DFT results

formula; symmetry; system; lab value; functional; result
Ru3PtGeSi3; #99; -; -; hybrid DFT (HSE06); density of states within about 0.2 eV of the Fermi energy 0.244 states/eV per atom
ordered W0.5Mo0.5; #131; -; -; SCAN+rVV10; density of states within about 0.2 eV of the Fermi energy 0.410 states/eV per atom
La3MnSb; #99; -; -; optB88-vdW; density of states within about 0.2 eV of the Fermi energy 0.717 states/eV per atom
TiNbAu; #129; -; -; r2SCAN+rVV10; density of states within about 0.2 eV of the Fermi energy 0.857 states/eV per atom
YHf2N3; #164; [0001] axis strained uniaxially by -1%; -; DFT (r2SCAN); "density of states within about 0.2 eV of the Fermi energy 0.239 states/eV per atom; ΔE vs. the undeformed cell 1.490 meV per atom; uniaxial stress (+ tensile, − compressive) -3.854 GPa"
BaZn; #221; -; -; MS1; "density of states within about 0.2 eV of the Fermi energy 0.774 states/eV per atom; average Fermi velocity 6.139 10⁵ m/s"
SrAu2P; I-4m2; -; -; DFT (PBEsol); "density of states within about 0.2 eV of the Fermi energy 0.476 states/eV per atom; average Fermi velocity 4.062 10⁵ m/s; Voigt–Reuss–Hill shear modulus 19.33 GPa; E_VRH 53.81 GPa; elastic modulus C11 169.0 GPa; elastic modulus C12 37.83 GPa"
tin arsenide; #194; -; -; DFT (r2SCAN); "density of states within about 0.2 eV of the Fermi energy 0.199 states/eV per atom; average Fermi velocity 6.865 10⁵ m/s"
L21 MnCo2Ge; -; P = 2.5 GPa; MnCo2Ge (L21, Fm-3m) at ambient pressure: ordered moment 3.6 μB (for Mn); MS2; "density of states within about 0.2 eV of the Fermi energy 0.337 states/eV per atom; average Fermi velocity 4.769 10⁵ m/s; near-E_F spin polarization 99.71 %; max. atomic spin moment m_s 3.086 μB"
MoPt2-type VPt2; #71; ε_biax = -0.75% in the (010) plane; -; WC; "density of states within about 0.2 eV of the Fermi energy 0.680 states/eV per atom; average Fermi velocity 4.730 10⁵ m/s"
HfTa3C4; Pm-3m; -; -; rSCAN; density of states within about 0.2 eV of the Fermi energy 0.270 states/eV per atom
Co2Ni3Ag; #123; ε_biax = +0.75% in the (001) plane; -; MGGAC; "density of states within about 0.2 eV of the Fermi energy 0.878 states/eV per atom; near-E_F spin polarization -68.79 %; max. atomic spin moment m_s 2.027 μB"
rutile vanadium dioxide; #136; ε_biax = +0.75% in the (110) plane; -; DFT (r2SCAN); "density of states within about 0.2 eV of the Fermi energy 0.468 states/eV per atom; near-E_F spin polarization 100 %; max. atomic spin moment m_s 0.981 μB; ΔE vs. the undeformed cell 2.108 meV per atom; mean in-plane stress (negative in compression) 4.471 GPa"
ordered GdMnSi2.5Ge0.5; #38; -; -; optB88-vdW+U; "density of states within about 0.2 eV of the Fermi energy 0.545 states/eV per atom; near-E_F spin polarization -5.97 %; max. atomic spin moment m_s 6.888 μB"
MgZr3Au2NiAl2; Amm2; on the lattice of MgZr3Ir2NiAl2; -; r2SCAN+SOC; density of states within about 0.2 eV of the Fermi energy 0.498 states/eV per atom
HfTiCSb; #186; -; -; DFT (r2SCAN); density of states within about 0.2 eV of the Fermi energy 0.555 states/eV per atom
TiIrAl3; P3m1; -; -; optB88-vdW; density of states within about 0.2 eV of the Fermi energy 0.602 states/eV per atom
Mo2Co3Pt; #187; -; -; AM05; "density of states within about 0.2 eV of the Fermi energy 1.132 states/eV per atom; near-E_F spin polarization -14.45 %; max. atomic spin moment m_s 1.224 μB"
dimolybdenum nitride; #58; -; -; rev-vdW-DF2; density of states within about 0.2 eV of the Fermi energy 0.641 states/eV per atom
ZrVW2; #123; using the NbVW2 cell parameters; -; HSE12; "density of states within about 0.2 eV of the Fermi energy 0.883 states/eV per atom; average Fermi velocity 5.666 10⁵ m/s"
Mn2GaB6; #166; -; -; vdW-DF-cx+SOC; "density of states within about 0.2 eV of the Fermi energy 0.421 states/eV per atom; max. atomic spin moment m_s 2.663 μB; largest magnitude of the atomic orbital moment μ_L 0.012 μB"
ZrNb3C4; Pmmm; -; -; DFT (r2SCAN); density of states within about 0.2 eV of the Fermi energy 0.345 states/eV per atom
HfTi2N2; Immm; at 7.5 GPa; -; HISS; density of states within about 0.2 eV of the Fermi energy 0.271 states/eV per atom
CdTlF6; #2; -; -; HSE06+D3(BJ); density of states within about 0.2 eV of the Fermi energy 0.306 states/eV per atom